{"formula": "La2Ru", "sg": "Pnma", "case": "(011) surface", "xc": "r2SCAN", "surface energy [J/m²]": 0.80}